{"formula": "a free-standing (101) film of 6 cation layers cut from tetragonal (P42/nmc) Hf0.5Zr0.5O2", "case": "indexed on a 3.6 × 3.6 × 5.2 Å cell, Hf and Zr in alternate planes, bare, doped with 2 In for Hf and 1 O vacancy per 45 Å² cell, dopants in the second cation layer", "xc": "r²SCAN+rVV10", "remark": "this method missed its lab check; the doped film is only metastable; the doped film is only metastable with the dopants in the middle; includes a rearrangement of a face with the dopants in the middle", "segregation energy from the film's middle (negative if favorable) [eV per In]": -0.442}
{"formula": "7-cation-layer free-standing (0001) slab of hexagonal wurtzite AlN (P63mc)", "case": "2×2 cell, 3 OH⁻ on the positive face and 3 H⁺ on the negative face, 1 In substituting Al per 33 Å² cell, dopants in the outermost cation layer of the positive face", "xc": "r²SCAN+rVV10", "remark": "this method missed its lab check", "segregation energy from the film's middle (negative if favorable) [eV per In]": -1.254}
{"formula": "vacuum-separated HfO₂ (001) slab containing 6 cation layers and constructed from the monoclinic structure (space group P21/c)", "case": "2×1 surface cell, unpassivated surfaces, 2 In_Hf and 1 V_O per 53 Å² supercell, dopants in the first (outermost) cation layer", "xc": "r²SCAN on r²SCAN+rVV10 geometries", "remark": "the same calculation in r2SCAN+rVV10 missed its lab check", "segregation energy from the film's middle (negative if favorable) [eV per In]": -0.989}
{"formula": "6-cation-layer free-standing (101̄0) slab of hexagonal wurtzite ZnO (P63mc)", "case": "2×1 surface cell, unpassivated surfaces, 1 In_Zn and 1 N_O co-doping per 34 Å² supercell, dopants in the next-to-outermost cation layer", "xc": "LDA on r²SCAN+rVV10 geometries", "remark": "the same calculation in r2SCAN+rVV10 missed its lab check", "segregation energy from the film's middle (negative if favorable) [eV per In]": -0.138}